{"compound": "the gas-phase protolysis MoO2(acac)2 + CH3OH → MoO2(CH3O)(acac) + Hacac", "system": "Hacac: acetylacetone (enol), acac: acetylacetonate", "method": "PW6B95-D3(BJ)//ωB97X-D3(BJ)", "remark": "the same calculation in ωB97M-V missed its lab check on transition metals' reaction enthalpies", "reaction enthalpy at 298 K [kJ/mol]": 22.3}
{"compound": "tetragonal STO", "space_group": "I4/mcm, no. 140", "system": "La incorporated on the Sr sublattice next to a missing O atom, charge +3, on the O site with 2 Ti at 1.96 Å and 4 Sr at 2.67 to 2.85 Å, atom: Sr with 12 O at 2.62 to 3.07 Å, 4.8 Å from the defect", "method": "HSE06 ΔSCF on r2SCAN geometries", "remark": "such values missed their lab check, which had only other elements", "core-level Sr 3d binding-energy shift (relative to the perfect crystal) [eV]": 0.08}
{"compound": "cubic silicon (Si)", "space_group": "Fd-3m, no. 227", "system": "Be substituting for Si at an undissociated screw dislocation, Burgers vector 1/2⟨110⟩, line along ⟨110⟩, core structure: glide set, reconstructed with a double period, one defect per 15.4 Å of line", "method": "DFT-r2SCAN", "distance from Be to its nearest atom (at the core, charge -1) [Å]": 2.23, "Löwdin charge of Be (at the core, charge -1) [e]": 1.34, "Hirshfeld moment of Be (at the core, charge -1) [μB]": 0.11, "distance of its best site from the core's centre (charge -1) [Å]": 3.8, "excess Voronoi volume of its best site in the clean core (charge -1) [%]": 1.9}
{"compound": "amorphous GaZnO_x (Ga/Zn = 2/1)", "system": "Ga atom (bonded to 4 O; 3.94 Å from the defect) at an O vacancy (charge 0; the missing O was bonded to 2 Ga and 1 Zn; nearest metals Zn at 1.3 Å, Ga at 1.6 Å, Ga at 2.8 Å, Ga at 3.2 Å and Ga at 3.5 Å)", "method": "LAK on r2SCAN geometries", "remark": "such values missed their lab check; a learned potential made the glass; includes a lasting rearrangement of the glass", "quadrupole coupling C_Q of ⁷¹Ga [MHz]": -22.8}
{"compound": "H2O adsorbed on Si-terminated tetragonal WSi2(112) precovered with 14.5 O per nm²", "system": "1.24 nm² cell", "method": "optB88-vdW//rev-vdW-DF2", "remark": "the same calculation in rev-vdW-DF2 missed its lab check on clean surfaces; the surface itself rearranges; the layer rearranges into a higher form than its reference, and a lower one may exist; the layer has a lower arrangement that the search missed; may include a further rebuilding of the surface", "adsorption energy (negative if bound) [eV]": -1.30, "change in adsorption energy from the clean surface (positive if weaker) [eV]": -0.88}
{"compound": "B4 zinc oxide", "system": "Li incorporated on the Zn sublattice next to Si incorporated on the Zn sublattice, charge +1, Cs symmetry, local vibrational mode: the 4th highest of 8 found about its light atoms, mostly of atoms other than the defect's Si and Li", "method": "DFT-r2SCAN", "remark": "its lab check passed, but had no case like this; further local modes may be missing", "harmonic wavenumber [cm-1]": 771, "harmonic wavenumber (³⁰Si in place of ²⁸Si at the defect's Si) [cm-1]": 770}
{"compound": "ordered Hf0.5Zr0.5O2", "space_group": "Pc, no. 7", "system": "Co incorporated on the Hf sublattice, polar orthorhombic phase, Hf and Zr in alternate (001) planes, charge 0, spin 5/2, about C1 symmetry, nucleus: Zr with 7 O at 2.05 to 2.29 Å, 3.65 Å from the atom with the most spin", "method": "DFT-HSE06", "remark": "a lower, rearranged state exists", "net spin on the atom (in its Voronoi cell) [electrons]": 0.007, "net s spin on the atom (in its PAW sphere) [electrons]": 0.002, "net p spin on the atom (in its PAW sphere) [electrons]": 0.001, "net d spin on the atom (in its PAW sphere) [electrons]": 0.004}
{"compound": "HfSiO4", "space_group": "I41/amd", "system": "B on Si's site next to Y on Hf's site, in its lowest form at each charge", "method": "DFT-r2SCAN", "remark": "the supercell may bias an open shell's anisotropy; not checked against measurements", "lowest principal value of the elastic dipole (positive if it expands the crystal) (charge -1, Fermi level at the valence band top) [eV]": 3.5, "middle principal value of the elastic dipole (positive if it expands the crystal) (charge -1, Fermi level at the valence band top) [eV]": 4.2, "highest principal value of the elastic dipole (positive if it expands the crystal) (charge -1, Fermi level at the valence band top) [eV]": 4.4}
{"compound": "bilayer of GaSe-type GaInS2 (S-In-Ga-S from the bottom) on GaSe with its upper layer shifted 5/6 of the cell's long diagonal from AbbA AbbA stacking", "system": "sites lettered from the bottom, anions in capitals, strained to a common lattice, AbbA BccB is at 1/3", "method": "r2SCAN+rVV10", "remark": "not checked against measurements", "energy relative to AbbA BccB stacking [meV per unit cell]": 41.22, "interlayer spacing between the facing atomic planes [Å]": 3.559, "electrostatic potential step (vacuum above minus below) [mV]": 336.4}
{"compound": "hexagonal rhenium (Re)", "space_group": "P63/mmc, no. 194", "system": "O bound to a monovacancy, vacancies in thermal equilibrium, H2O and H2 partial pressures of 1 bar each, neglecting compound formation", "method": "RPBE on rescaled r2SCAN geometries", "remark": "not checked against measurements", "log10 of the solubility in O atoms per host atom (100 °C)": -51.9, "log10 of the solubility in O atoms per host atom (400 °C)": -29.6, "log10 of the solubility in O atoms per host atom (800 °C)": -19.1}
{"compound": "amorphous 1:2:1 indium-gallium-zinc oxide", "system": "O atom (bonded to 2 In, 1 Ga and 1 Zn; 3.06 Å from the defect) at interstitial H (charge -1; as a hydroxyl; nearest metals Ga at 2.5 Å, In at 2.7 Å, In at 3.0 Å, Ga at 3.1 Å and Zn at 3.1 Å)", "method": "HSE06 on r2SCAN geometries", "remark": "such values missed their lab check; a learned potential made the glass; it may ionize in a larger cell; metals trap two of the electrons, and in HSE06 such forms are almost never as stable as charge +1", "quadrupole coupling C_Q of ¹⁷O [MHz]": -2.05}
{"compound": "In_6 on hydroxylated monoclinic HfO2(-111) (2.3 terminal, 2.3 bridging OH per nm²)", "system": "most favorable adsorption geometry found, cluster unreacted with the surface", "method": "DFT-PBEsol", "remark": "the same calculation in r2SCAN+rVV10 missed its lab check", "binding energy per atom against isolated adatoms (positive if bound) [eV]": 0.53, "energy to detach one atom as an isolated adatom [eV]": 0.86, "binding energy per atom against free atoms (positive if bound) [eV]": 1.95, "energy to split into adsorbed clusters of 4 and 2 atoms [eV]": 1.10, "energy to split into adsorbed clusters of 3 and 3 atoms [eV]": 1.34}
{"compound": "Mo(110) (clean surface)", "system": "C atom (in CH3; bonded to 3 H, and to 3 Mo of the surface) of reacted ZnMe2 (split into CH3Zn (on Mo) and CH3 (on Mo)), at a coverage of 0.89/nm²", "method": "r2SCAN ΔSCF on r2SCAN+rVV10 geometries", "remark": "not checked against measurements; other products may be lower", "core-level C 1s binding-energy shift (relative to C bonded to 3 H and Zn in gaseous ZnMe2, after adding the adsorbate-free surface's work function) [eV]": -0.75, "initial-state part of the C 1s shift (relative to C bonded to 3 H and Zn in gaseous ZnMe2, after adding the adsorbate-free surface's work function) [eV]": 2.34, "final-state (screening) part of the C 1s shift (relative to C bonded to 3 H and Zn in gaseous ZnMe2, after adding the adsorbate-free surface's work function) [eV]": -3.09}
{"compound": "gas-phase dissociative ionization e⁻ + Y(OH)(OEt)2 → Y(OH)(OEt) + OEt⁺ (rearranged) + 2 e⁻", "method": "PBE0-D3(BJ)//ωB97X-D3(BJ)", "remark": "not checked against measurements", "thermochemical threshold energy at 0 K [eV]": 10.88}
{"compound": "cubic nickel monoaluminide (NiAl)", "space_group": "Pm-3m, no. 221", "system": "Sb diffusion by exchange with a vacancy, starting from an Sb_Ni–V_Ni pair, whose minimum-energy arrangement puts Sb on the Al sublattice", "method": "RPBE on r2SCAN geometries", "remark": "not checked against measurements; an upper bound; activation energies built on it missed their lab check", "migration barrier (in all three dimensions) [eV]": 2.23, "top of the highest hop in which the guest moves (above the lowest guest-vacancy pair) [eV]": 1.09}
{"compound": "antimony(III) telluride (Sb2Te3)", "system": "Sb primary knock-on atom (PKA), tetradymite-type (R-3m), 6-fold Te coordination of the PKA, 140 atoms, 0 K, r2SCAN+rVV10 lattice constants, PKA launched ~3° from the bond vector to one neighbour, 3° from the nearest PKA→neighbour bond vector, polar angle 54° from c, passing 0.1 Å from the Te atom 3.0 Å along its path", "method": "r2SCAN molecular dynamics", "remark": "not checked against measurements", "energy stored in the relaxed damage (after a recoil of 14.3 eV) [eV]": 3.24}
{"compound": "gaseous Co(MeCp)(chd)⁻", "system": "doublet, anion of: (1,3-cyclohexadiene)(methylcyclopentadienyl)cobalt", "method": "ωB97X-D3(BJ)", "Hirshfeld charge on the Co atom [e]": 0.07, "Hirshfeld charge on the methylcyclopentadienyl ligand [e]": -0.46, "Hirshfeld charge on the 1,3-cyclohexadiene ligand [e]": -0.60, "Hirshfeld spin population on the Co atom": 1.12, "Hirshfeld spin population on the methylcyclopentadienyl ligand": 0.08, "Hirshfeld spin population on the 1,3-cyclohexadiene ligand": -0.20}
{"compound": "HCl* dissociation step to Cl* + H* on RhAl(110), Al/Rh termination, 6.9 Cl per nm² precoverage", "system": "surface cell area 1.01 nm²", "method": "optB88-vdW//rev-vdW-DF2", "remark": "not checked against measurements; an adsorbed state may be short-lived", "reaction energy (each species adsorbed separately) [eV]": -0.82}
{"compound": "amorphous 3:1:2 indium-gallium-zinc oxide", "system": "O atom (bonded to 2 In and 2 Zn; 3.29 Å from the defect) at an O vacancy holding one H (charge -1; as H on metal; the missing O was bonded to 3 In and 1 Ga; nearest metals In at 2.0 Å, Ga at 2.1 Å, In at 2.2 Å, In at 2.2 Å and Zn at 3.3 Å)", "method": "LAK on r2SCAN geometries", "remark": "such values missed their lab check; a learned potential made the glass; it may ionize in a larger cell; metals trap two of the electrons, and in HSE06 such forms are almost never as stable as charge +1", "quadrupole coupling C_Q of ¹⁷O [MHz]": 2.35}
{"compound": "amorphous InZnO_x (In/Zn = 1/2)", "system": "Zn atom (bonded to 4 O; 3.69 Å from the defect) at an O vacancy (charge +2; the missing O was bonded to 2 In and 2 Zn; nearest metals Zn at 2.3 Å, Zn at 2.3 Å, In at 2.7 Å, In at 3.0 Å and Zn at 3.0 Å)", "method": "DFT-r2SCAN", "remark": "such values missed their lab check; a learned potential made the glass", "quadrupole coupling C_Q of ⁶⁷Zn [MHz]": 14.5, "field-gradient asymmetry η": 0.47}
{"compound": "clean Si0.5Ge0.5(100)-p(2×2) with buckled dimers", "system": "surface Si atom (bonded to Si and 2 Ge, and to Ru of the adsorbate; 0.4 Å below the adsorbate-free surface's top heavy atom) beside intact adsorbed Ru(EtCp)2, at a coverage of 0.82/nm²", "method": "HSE06 ΔSCF on r2SCAN+rVV10 geometries", "remark": "its lab check passed, but had no case like this; one random arrangement of the alloy; partly dissociated, with a bond stretched by over 18%", "core-level Si 2p3/2 binding energy (from the vacuum level of the adsorbate-free surface, calibrated to one measured line) [eV]": 104.21, "core-level Si 2p3/2 binding-energy shift (relative to the substrate's own line) [eV]": -0.01}
{"compound": "cubic copper (Cu)", "space_group": "Fm-3m, no. 225", "system": "randomly distributed Mg_Cu substitutional defects, 5.8 for every 100 atomic sites of the perfect crystal", "method": "DFT-PBEsol", "root-mean-square displacement of the atoms from their lattice sites [Å]": 0.06, "largest principal strain against the perfect crystal at equal volume (in any cell, uncertain by up to 2 points) [%]": 0.5}
{"compound": "S vacancy near the interface between amorphous Al2O3 and monolayer MoS2, Al2O3 on top", "system": "z = 1.5 Å into the MoS2 monolayer, with z = 0 at interface 1", "method": "HSE06+D3(BJ)", "remark": "one site in one model; a broken-symmetry spin state; this method missed its lab check", "transition level above valence band of monolayer MoS2 (0/-1) [eV]": 1.40, "transition level above valence band of monolayer MoS2 (-1/-2) [eV]": 2.06}
{"compound": "(101) face of α-cristobalite (SiO2) bearing 4.9 single silanols (≡Si–OH) per square nanometre", "system": "reaction O-WF5* + H2Se → O-WF4(SeH)* + HF (co-reactant's ligand exchange; following O-H* + WF6 → O-WF5* + HF; the grafted W is bonded to one O of the surface), 1.63 nm² supercell", "method": "HSE06-D3(BJ)//r2SCAN+rVV10", "remark": "not checked against measurements", "adsorption energy before reaction (negative if bound) [eV]": -0.46, "reaction energy (from the separated reactants to the separated products) [eV]": 0.48, "reaction energy (from the separated reactants to the separated products, at the best site found) [eV]": 0.31, "reaction energy (from the separated reactants to the adsorbed products, before desorption) [eV]": 0.02, "desorption energy of the gaseous product [eV]": 0.46}
{"compound": "amorphous-phase Zn2SiO4", "system": "reaction Si-O + NH3 → Si-NH2 + H-O of one molecule with one Si-O bond, attack on the Si of one SiO4 unit, at a 1.65 Å bond selected for a low-lying product, leaving O shared by 1 Si and 2 Zn at 119° and 123° to that bond", "method": "transition-state theory on r2SCAN+rVV10", "remark": "not checked against measurements; a learned potential made the glass; other bonds change too; the search is unsure in glasses with a metal; includes the molecule's move from another atom, where it may react more easily; rough, as the saddle's unstable mode wasn't resolved; no tunnelling or back reaction", "log10 of the rate constant in s⁻¹ (once the molecule is beside the bond, 400 °C)": 10.9, "log10 of the rate constant in s⁻¹ (once the molecule is beside the bond, 900 °C)": 11.9}
{"compound": "amorphous 3:1:1 indium-gallium-zinc oxide", "system": "Zn atom (bonded to 4 O; 3.51 Å from the defect) at interstitial H (charge +1; as a hydroxyl; nearest metals In at 2.6 Å, Ga at 2.7 Å, In at 2.7 Å, In at 2.9 Å and In at 3.0 Å)", "method": "HSE06 on r2SCAN geometries", "remark": "such values missed their lab check; a learned potential made the glass; the sign means little, as η is near 1", "quadrupole coupling C_Q of ⁶⁷Zn [MHz]": -27.5}
{"compound": "the gas-phase ligand exchange Mo(CH2CHCH2)Cp(CO)2 + GeH4 → MoHCp(CO)2 + GeH3CH2CHCH2", "method": "r2SCAN-D4//ωB97X-D3(BJ)", "remark": "not checked against measurements", "transition-state enthalpy at 298 K (relative to the separated reactants, singlet path, step 2 of 2) [kJ/mol]": 165.7}
{"compound": "aqueous oxidation of the Si-B bond of Si(OH)3-BH3⁻ (a cluster model of boron-doped silicon) by HO2⁻", "system": "oxidation by a one-step mechanism, 1 mol dm⁻³ etchant, 3 explicit water molecules added", "method": "ωB97M-V/SMD//B3LYP-D4", "remark": "this method missed its lab check; continuum solvation is poor at so high a charge", "Gibbs energy barrier at 25 °C (largest rise from the reactants or any minimum reached first) [kJ/mol]": 84.6, "log10 of the Eyring rate per bond in s⁻¹ (25 °C, 1 mol/L of etchant)": -2.0, "log10 of the second-order Eyring rate constant per bond in L mol⁻¹ s⁻¹ (25 °C, dilute limit)": -2.0}
{"compound": "AlN(10-10) with all Al on-top sites singly occupied by OH and all N on-top sites by H", "system": "band of the O-H stretch of weakly hydrogen-bonded OH bonded to Al (3 modes per cell) at the reacting site before the step O-H* + Hf(NMe2)4 → O-Hf(NMe2)3* + HNMe2, cell area 0.9 nm²", "method": "r2SCAN+rVV10", "harmonic wavenumber of the band's lowest mode [cm-1]": 3751, "harmonic wavenumber of the band's highest mode [cm-1]": 3760}
{"compound": "single Hf adatom at an A step (with a square microfacet) of Ni(111)", "method": "RPBE", "remark": "the same calculation in r2SCAN+rVV10 missed its lab check on barriers", "hopping barrier on the upper terrace [eV]": 0.087, "hopping barrier along the step's foot [eV]": 0.251, "barrier for descending the step by a hop, from its upper edge [eV]": 0.966, "Ehrlich-Schwoebel barrier by a hop (descent saddle less terrace saddle) [eV]": 1.118, "barrier for descending the step by exchange, from its upper edge [eV]": 0.141, "Ehrlich-Schwoebel barrier by exchange (descent saddle less terrace saddle) [eV]": 0.293}
{"compound": "monoclinic zirconium dioxide", "space_group": "P21/c, no. 14", "system": "Al incorporated on the Zr sublattice next to Ga incorporated on the Zr sublattice, charge -2, atom: O with 1 Al at 1.92 Å and 2 Zr at 2.13 to 2.17 Å, 1.9 Å from the defect", "method": "DFT-r2SCAN", "Bader charge of O (ground state) [e]": -1.42, "change in the Bader charge of O (from the perfect crystal) [e]": -0.06}
{"compound": "hcp Ru (21-31) twin boundary, Cl segregant", "system": "solute coverage of one atom per 0.93 nm²", "method": "DFT-PBEsol", "remark": "only its sign in r2SCAN was checked against measurements", "Rice-Wang change in the work of separation per solute atom (negative if embrittling) (solute left where the cleavage finds it) [eV]": -3.60}